Calculated properties

1. (031)-oriented monoclinic O4TeZr surface [C2/c]: r2SCAN (remark: perhaps lowered by a distortion) E_surf 0.26 J/m2
2. (10-1)-oriented monoclinic S8SeTa3 surface [P21/m]: r2SCAN+D3 E_surf 0.26 J/m2
3. V2CH [R-3m], (0001) surface, another cut: r2SCAN E_surf 2.05 J/m2
4. (010)-oriented orthorhombic CuO4Rb2V surface [Pmn21]: r2SCAN E_surf 0.17 J/m2
5. (1-10)-oriented triclinic Cl2F3LiMoO surface [P-1]: r2SCAN+rVV10 E_surf 0.27 J/m2
6. (010)-oriented monoclinic NiO6TiTl2 surface [P21/c]: r2SCAN E_surf 0.99 J/m2
7. (101)-oriented monoclinic Ni3P2 surface [C2/m], no spin: r2SCAN E_surf 0.84 J/m2
8. (102)-oriented tetragonal AcGaO6SrTi surface [P42/mmc], another cut: r2SCAN (remark: may be polar) E_surf 2.01 J/m2